Computed values

SevenNet-0 (machine-learned potential) predicts that RuIrNi3Al5 in Cm has a lowest optical phonon at the zone centre (negative if imaginary) of 79.04 cm⁻¹. DFT-PBEsol predicts that MnCrB8 in P2/m has a lowest optical phonon at the zone centre (negative if imaginary) of 256.6 cm⁻¹. DFT-PBEsol predicts that Mn8N in Fm-3m (remark: doubtful) has a lowest optical phonon at the zone centre (negative if imaginary) of 117.9 cm⁻¹. DFT-PBEsol predicts that Ba5As2OTe in P4/mmm (remark: doubtful: two programs disagree under PBEsol) has a lowest optical phonon at the zone centre (negative if imaginary) of -50.40 cm⁻¹. DFT-PBEsol gives Ni2SiGe in Fm-3m (pressurized to 8 GPa) a lowest optical phonon at the zone centre (negative if imaginary) of 145.5 cm⁻¹. DFT-PBEsol gives Ca4S3 in R-3m a lowest optical phonon at the zone centre (negative if imaginary) of 73.48 cm⁻¹. MACE-MPA-0 (machine-learned potential) gives Ti3RuPt2Si3 in P3m1 a lowest optical phonon at the zone centre (negative if imaginary) of 43.30 cm⁻¹. MACE-MPA-0 (machine-learned potential) predicts that NiSiP2 in P-4m2 has a lowest optical phonon at the zone centre (negative if imaginary) of 112.9 cm⁻¹. PET-OMAD-S+D3(BJ) (machine-learned potential) gives C16H10ZnN4O2 in P-1 (pressurized to 2 GPa) a lowest optical phonon at the zone centre (negative if imaginary) of -51.74 cm⁻¹. MACE-MPA-0 (machine-learned potential) predicts that NbPt6Sn in P4/mmm has a lowest optical phonon at the zone centre (negative if imaginary) of 58.76 cm⁻¹. DFT-PBEsol gives Mo4Ag in I4/m a lowest optical phonon at the zone centre (negative if imaginary) of 135.2 cm⁻¹. MACE-MPA-0 (machine-learned potential) predicts that CaZrO3 (calcium zirconium oxide) in R-3c has a lowest optical phonon at the zone centre (negative if imaginary) of -133.4 cm⁻¹.